DFT results

vacant oxygen site to which H and F have been added near the boundary between an amorphous SiO$_{2}$ film and the underlying amorphous InGaZnO$_{4}$ (model #2), 6.6 Å into the a-InGaZnO$_{4}$ from interface 1; HSE06 (remark: one site in one model; shallow levels aren't counted); stable charge state across the a-InGaZnO$_{4}$ band gap 2 e